Computed values

Si(100)-(2×1):H,OH with one of each on every dimer and all OH along the same edge of the row, C atom (in C3HCoNO4; bonded to O and Co; one of 3 alike) of reacted Co(CO)3(NO) (turned into C3HCoNO4 (with H from the slab, on Si)), θ = 0.85 nm⁻² / r2SCAN ΔSCF on r2SCAN+rVV10 geometries (remark: not checked against measurements; the surface is metastable, as it has a lower form; other products may be lower; less sure, as electrons probably drifted into a level that the hole pulls down) / C 1s core-level shift with respect to the C atom bound to O and Co in gaseous Co(CO)3(NO) -2.48 eV / C 1s final-state shift referenced to the C bonded to Co and O in Co(CO)3(NO)(g) -1.78 eV
gaseous Ta(PH2)Br4 / ωB97X-D3(BJ) / electric dipole magnitude 0.86 D
non-crystalline In–Ga–Zn oxide with [In]:[Ga]:[Zn] = 1:3:2, O atom (neighbours Ga at 1.87 Å (which has 4 O), Zn at 1.88 Å (3 O), In at 2.07 Å (5 O); 3.83 Å from the defect) at an O vacancy (charge 0; the missing O was bonded to 2 In, 1 Ga and 1 Zn; nearest metals In at 1.8 Å, Zn at 1.9 Å, In at 2.3 Å, Zn at 3.2 Å and Ga at 3.2 Å), 1 eV smearing, energy calibration from the experimental ZnO peak position / r2SCAN with half a core hole (remark: not checked against measurements; a learned potential made the glass; includes a lasting rearrangement of the glass) / O K-edge XANES peak height (absolute cross section, peak 1 of 5) 0.97 Mb / O K-edge absorption cross section at the 2nd of 5 peaks 0.88 Mb / O K-edge absorption cross section at the 3rd of 5 peaks 0.87 Mb / O K-edge absorption cross section at the 4th of 5 peaks 0.48 Mb / O K-edge absorption cross section at the 5th of 5 peaks 0.55 Mb
H diffusion along the coincidence interface of Mo(001) with TiN(001), 8:9 supercell match, relative rotation 45°, with the strain (-0.7% and -0.7%) applied to TiN / DFT (r2SCAN) (remark: this method missed its lab check; an idealized interface) / Em(H_i) along [010] 0.50 eV / Em(H_i) along [-100] 0.50 eV